First-principles data

chalcopyrite AgInS2 (space group I-42d), Ir substituting for Ag, 1 in 8 | DFT (r2SCAN) (remark: doubtful: the moment doesn't fit the electron count, so bands are partly filled on this k-mesh) | total magnetic moment per cell 1.259 μB | max. atomic spin moment m_s 0.662 μB
sodium lanthanum iron oxide (NaLa2FeO6) (space group R-3), point defect Ti_La, substitution level 1/6 | DFT (PBEsol) | total magnetic moment per cell 8 μB | max. atomic spin moment m_s 2.080 μB